Computed values

| Compound | Space group | Case | measured | Functional | Remark | E_f [eV/atom] |
|---|---|---|---|---|---|---|
| Mn₂RhAuSb₂ | P4̄m2 | - | - | MACE-MPA-0 (machine-learned potential) | - | -0.19 |
| TiMnIrSn | F-43m | - | - | RPA@r2SCAN | - | -0.48 |
| Ti₄FeCo₃ | I4/mmm | I4/mmm-ordered, unlike-pair fraction 50% | - | r2SCAN | doubtful: it includes the strain energy of another functional's geometry | -0.37 |
| SnSe | Pm-3m | - | SnSe (Pnma): formation enthalpy -21.7 kcal/mol (298 K, hot-zone calorimetry) | HSE06 | doubtful: it includes the strain energy of another functional's geometry | -0.12 |
| TiSiSe | P4/nmm | - | - | PET-OMAD-S (machine-learned potential) | - | -0.97 |
| Ta2RhPt | Cmmm | - | - | rev-vdW-DF2 | - | -0.57 |
| OsCuC5N6O | I4mm | - | - | SOGGA11 | doubtful: it includes the strain energy of another functional's geometry | 0.36 |
| Pb₂CdSnTe₄ | Imma | Imma-ordered, unlike-pair fraction 62% | - | PET-OMat-S (machine-learned potential) | - | -0.35 |
| PbZr₅C₃Ge₃ | P3m1 | - | - | PET-MAD-S 1.6 (machine-learned potential) | - | -0.11 |
| Ba₂Ag₄Sn₃P | P4̄m2 | - | - | GAM | - | -0.05 |
| HfZr₂PdNi₃Sb₄ | Pm | - | - | PBEsol | - | -0.60 |
| CoIr₅Si₃ | I4̄m2 | - | - | rev-vdW-DF2 | doubtful: it includes the strain energy of another functional's geometry | -0.37 |
| Cd₃BiCl₃ | Pm | - | - | r2SCAN | - | -0.80 |
| In4AlN4Sb | R3m | - | - | PET-MAD-S 1.6 (machine-learned potential) | - | -0.26 |
| Ru₃GaC | Pm3̄m | - | - | PBEsol | - | 0.05 |
| AuTlBr₄ | C2/m | - | - | RPA@r2SCAN | - | -0.55 |